DFT results

Within PBEsol ΔSCF on r2SCAN+rVV10 geometries, a C atom (bonded to 3 H and C) of intact adsorbed EtI on hydroxylated monoclinic HfO2 (-111) facet with 2.3 terminal OH and 2.3 μ-OH groups per nm² (coverage = 0.76/nm2) (remark: its lab check passed, but had no case like this) is found to have a core-level C 1s binding energy (from the vacuum level of the adsorbate-free surface, calibrated to one measured line) of 290.10 eV. A C atom (in C6H16NSi; bonded to 2 H, N and C; one of 2 alike) of the adsorbed product of the step O-H* + SiMe3(NEt2) → O-SiMe2(NEt2)* + CH4 on amorphous SiO2 with 4.1 OH per nm² (coverage 0.69 per nm²) was studied in r2SCAN ΔSCF on r2SCAN+rVV10 geometries (remark: its lab check passed, but had no case like this; one small patch, and a learned potential made the glass; the surface is metastable, as it has a lower form; the product may have lower forms), where its core-level C 1s binding energy (from the vacuum level of the adsorbate-free surface, calibrated to one measured line) equals 291.07 eV. A C atom (in C8H13Pt; bonded to H, 2 C and Pt; one of 4 alike) of the adsorbed product of the step Pt(MeCp)Me3 → Pt(MeCp)Me2* + Me* on 0.25 ML O(hcp)/Ru(0001)-(2×2) (coverage = 0.99/nm2) was studied in r2SCAN ΔSCF on r2SCAN+rVV10 geometries (remark: its lab check passed, but had no case like this; the product may have lower forms), where its core-level C 1s binding energy (from the Fermi level, calibrated to one measured line) equals 284.41 eV. Within RPBE ΔSCF on r2SCAN+rVV10 geometries, a C atom (bonded to 2 O and C) of intact adsorbed EtCOOH on p(2×1)-O/Mo(110) (0.5 ML, threefold hollow) (coverage = 0.89/nm2) (remark: its lab check passed, but had no case like this) is found to have a core-level C 1s binding energy (from the Fermi level, calibrated to one measured line) of 287.32 eV. A C atom (bonded to H, 2 C and Zr; one of 5 alike) of intact adsorbed ZrCp(NMe2)3 on bare TiN(100) (coverage 0.86 per nm²) was studied in r2SCAN ΔSCF on r2SCAN+rVV10 geometries (remark: its lab check passed, but had no case like this; the hole is probably overscreened in this small cell; a charge-transfer final state, so the main line may lie higher), where its core-level C 1s binding energy (from the Fermi level, calibrated to one measured line) equals 285.43 eV. Within HSE06 ΔSCF on r2SCAN+rVV10 geometries, a C atom (in C2H7AlN; bonded to 3 H and C) of the adsorbed product of the step N-AlEt2* + NH3 → N-AlEt(NH2)* + C2H6 (earlier: AlEt3 monomer binds at N-H and loses Et as C2H6) on NH2- and NH-covered beta-phase Si3N4(0001) (6.0 and 6.0 per nm², respectively) (coverage = 0.67/nm2) (remark: its lab check passed, but had no case like this; the product may have lower forms) is found to have a core-level C 1s binding energy (from the vacuum level of the adsorbate-free surface, calibrated to one measured line) of 289.02 eV. A C atom (in C4H12NSi; bonded to 3 H and Si; one of 2 alike) of reacted SiMe3(NMe2) (split into C4H12NSi (on Ir and O) and CH3 (on O)) on Ir(111) with one fcc-bound O atom per four top-layer Ir atoms (2×2 periodicity) (coverage = 0.98/nm2) was studied in PBEsol ΔSCF on r2SCAN+rVV10 geometries (remark: its lab check passed, but had no case like this; other products may be lower; the hole is probably overscreened in this small cell), where its core-level C 1s binding energy (from the Fermi level, calibrated to one measured line) equals 284.19 eV. A C atom (bonded to 2 F, and to 2 Ru of the surface) of intact adsorbed CF2 on clean RuAl(110) (coverage = 1.00/nm2) was studied in RPBE ΔSCF on r2SCAN+rVV10 geometries (remark: its lab check passed, but had no case like this; at best metastable, as a reacted form is lower), where its core-level C 1s binding energy (from the Fermi level, calibrated to one measured line) equals 286.73 eV. Within r2SCAN ΔSCF on r2SCAN+rVV10 geometries, a C atom (in C2H5; bonded to 2 H and C, and to Al of the surface) of reacted ZnEt2 (split into C2H5Zn (on O) and C2H5 (on Al)) on amorphous Al2O3 with 7.2 OH per nm² (coverage 0.45 per nm²) (remark: its lab check passed, but had no case like this; one small patch, and a learned potential made the glass; the surface is metastable, as it has a lower form; other products may be lower) is found to have a core-level C 1s binding energy (from the vacuum level of the adsorbate-free surface, calibrated to one measured line) of 288.04 eV. A C atom (bonded to 3 H and C; one of 4 alike) of intact adsorbed SiH2(NEt2)2 on clean CoSi2(111) surface with Si–Co–Si trilayer termination (coverage = 0.91/nm2) was studied in r2SCAN ΔSCF on r2SCAN+rVV10 geometries (remark: its lab check passed, but had no case like this; partly dissociated, with a bond stretched by over 18%; at best metastable, as a reacted form is lower), where its core-level C 1s binding energy (from the Fermi level, calibrated to one measured line) equals 284.49 eV. Within HSE06 ΔSCF on r2SCAN+rVV10 geometries, a C atom (in C3H9Si; bonded to 3 H and Si; one of 3 alike) of reacted SiMe3(NHSiMe3) (split into C3H9Si (on Si) and C3H10NSi (on Si)) on pristine p(2×2)-reconstructed Si(100) with buckled dimers (coverage = 0.85/nm2) (remark: its lab check passed, but had no case like this; other products may be lower) is found to have a core-level C 1s binding energy (from the vacuum level of the adsorbate-free surface, calibrated to one measured line) of 289.15 eV. Within PBEsol ΔSCF on r2SCAN+rVV10 geometries, a C atom (in C8H8O2Ru; bonded to H, 2 C and Ru; one of 4 alike) of reacted tricarbonyl(1,3-cyclohexadiene)ruthenium (split into C8H8O2Ru (on Cu) and CO (on Cu)) on bare Cu(111) (coverage 1.14 per nm²) (remark: its lab check passed, but had no case like this; other products may be lower) is found to have a core-level C 1s binding energy (from the Fermi level, calibrated to one measured line) of 284.03 eV. A C atom (bonded to 3 H and C; one of 3 alike) of intact adsorbed dicobalt hexacarbonyl tert-butylacetylene on clean amorphous InGaZnO4 (coverage = 0.86/nm2) was studied in r2SCAN ΔSCF on r2SCAN+rVV10 geometries (remark: its lab check passed, but had no case like this; one small patch, and a learned potential made the glass), where its core-level C 1s binding energy (from the vacuum level of the adsorbate-free surface, calibrated to one measured line) equals 290.28 eV. A C atom (bonded to H, O and 2 C; one of 2 alike) of gaseous isopropoxodimethylaluminium dimer ([AlMe2(OiPr)]2) (isolated molecule) was studied in HSE06 ΔSCF on r2SCAN+rVV10 geometries (remark: its lab check passed, but lacked some of these elements), where its core-level C 1s binding energy (from the vacuum level, calibrated to one measured line) equals 292.48 eV and its core-level C 1s binding-energy shift (relative to C bonded to 4 H in gaseous CH4) equals 1.63 eV. Within r2SCAN ΔSCF on r2SCAN+rVV10 geometries, a C atom (bonded to H and 2 C, and to Rh of the surface) of intact adsorbed acetylacetone (enol) on adsorbate-free Rh(111) (coverage = 1.01/nm2) (remark: its lab check passed, but had no case like this) is found to have a core-level C 1s binding energy (from the Fermi level, calibrated to one measured line) of 284.18 eV. Within RPBE ΔSCF on r2SCAN+rVV10 geometries, a C atom (bonded to 3 F and C; C-F 1.33 to 1.39 Å, C-C 1.50 Å) of intact adsorbed hexafluoroacetylacetone (enol) on adsorbate-free W(110) (coverage = 0.88/nm2) (remark: its lab check passed, but had no case like this) is found to have a core-level C 1s binding energy (from the Fermi level, calibrated to one measured line) of 291.43 eV. A C atom (in C4H12NSi; bonded to 3 H and N; one of 2 alike) of reacted SiMe2(NMe2)2 (split into C4H12NSi (on Al and N) and C2H6N (on Al)) on clean AlN(10-10) (coverage = 1.08/nm2) was studied in r2SCAN ΔSCF on r2SCAN+rVV10 geometries (remark: its lab check passed, but had no case like this; other products may be lower), where its core-level C 1s binding energy (from the vacuum level of the adsorbate-free surface, calibrated to one measured line) equals 291.00 eV. A C atom (bonded to 2 F, and to Ni of the surface) of intact adsorbed CF2 on clean NiAl(110) (coverage = 1.08/nm2) was studied in PBEsol ΔSCF on r2SCAN+rVV10 geometries (remark: its lab check passed, but had no case like this; at best metastable, as a reacted form is lower), where its core-level C 1s binding energy (from the Fermi level, calibrated to one measured line) equals 287.24 eV.